La3SnO [Pm-3m] by HSE06 → density of states within about 0.2 eV of the Fermi level 0.760 states/eV per atom
TiRh2In [Fm-3m] by SG4 (remark: without LO-TO splitting) → highest zone-center phonon 207 cm⁻¹
ScV2Al4 [I4/mmm] by SevenNet-0 (machine-learned potential) → volume 16 Å³ per atom
ordered In0.6Al0.4P [I-4m2], +1% biaxial strain in the (001) plane by GGA-PBEsol (remark: without LO-TO splitting) → highest zone-center phonon 414 cm⁻¹
TlLiMg3O4 [Cm] by HISS → calculated smallest direct gap 4.567 eV
ScNiC2 [P4/nmm] by OFR2 → volume 10 Å³ per atom
AlB2-type VB2 [P6/mmm] by WC (remark: doubtful: it includes the strain energy of another functional's geometry) → formation energy -0.8 eV per atom; vs expt.: formation enthalpy = -203.76 kJ/mol (298 K)
SrAl2SnSi [I4mm] by PET-OMAD-S (machine-learned potential) (remark: doubtful: it relaxed to a cell whose proportions differ from the given one's by over 8%; without LO-TO splitting) → highest zone-center phonon 317 cm⁻¹
BaPbS2 [Pm] by PBEsol+D3 → electron effective mass 0.22 electron masses
Ti2Pd2GeSi [R3m] by TM (remark: doubtful: it includes the strain energy of another functional's geometry) → formation energy -0.6 eV per atom
TiMoN [P4/nmm] by optB88-vdW → volume 12 Å³ per atom
HfTa3CN3 [Pm-3m] by r²SCAN → volume 11 Å³ per atom